Simulation summary

formula & space group & case & method & remark & result \\
\hline
pseudomorphic Al0.25Ga0.75As layer on a GaAs(001) substrate & - & As atom (bonded to 1 Al at 2.42 Å and 3 Ga at 2.45 to 2.49 Å; 4.1 Å from the defect's centre; 4.9 Å into the Al0.25Ga0.75As from the interface) at Ga on As's site (charge -2; 5.0 Å into the Al0.25Ga0.75As from the interface) in a stack & HSE06 ΔSCF & atoms' shifts narrowly missed their lab check; one small model of the interface; the alloy is an ordered stand-in; includes this model's interface dipole & As 3d BE shift (reference: mean line position inside defect-free GaAs) -0.67 eV \\
Al2O3 layer on the (110) surface of In0.5Ga0.5As & - & As atom (bonded to 1 Si at 2.42 Å, 1 Ga at 2.49 Å and 1 In at 2.67 Å; bonded to the added Si; 0.6 Å into the In0.5Ga0.5As from the interface) at a Ga dangling bond (backed by three As) with Si in place of the Ga (charge +1; spin moment 1 μB; 1.0 Å into the In0.5Ga0.5As from the interface) in a stack & PBEsol ΔSCF on HSE06 geometries & atoms' shifts narrowly missed their lab check; one small model of the interface; the alloy is an ordered stand-in; the mean of any spin-split line & As 3d core-level shift relative to the same atom in the defect-free structure 0.53 eV \\
zinc-blende AlAs & F-43m, cubic & Si(Al)–V(As) complex, charge 0, atom: As with 3 Al at 2.45 to 2.47 Å and 1 Si at 2.46 Å, 2.5 Å from the defect & HSE06 ΔSCF on r2SCAN geometries & such values missed their lab check; one k-point can split like atoms by about 0.3 eV & ΔEB(As 3d) relative to the perfect crystal 0.00 eV \\
cubic BAs & - & point defect Bi(B), charge +2, atom: As with 3 B at 2.05 Å and 1 Bi at 2.51 Å, 2.5 Å from the defect & r2SCAN ΔSCF & such values missed their lab check; one k-point can split like atoms by about 0.3 eV & ΔEB(As 3d) relative to the perfect crystal 1.17 eV; As 3d BE shift due to initial-state effects, relative to the perfect lattice 1.36 eV; core-hole screening component of the arsenic 3d XPS chemical shift vs. the defect-free crystal -0.19 eV \\
CuAu-I ordered In0.5Ga0.5As & P-4m2, tetragonal & Zn(Ga)–H(i) complex, In and Ga in alternate (001) planes (the real alloy is mostly random), charge 0, atom: As with 1 H at 1.52 Å, 1 Ga at 2.46 Å and 2 In at 2.64 Å, 1.5 Å from the defect & r2SCAN ΔSCF & such values missed their lab check; one k-point can split like atoms by about 0.3 eV & ΔEB(As 3d) relative to the perfect crystal 0.51 eV; As 3d BE shift due to initial-state effects, relative to the perfect lattice 0.32 eV; core-hole screening component of the arsenic 3d XPS chemical shift vs. the defect-free crystal 0.19 eV \\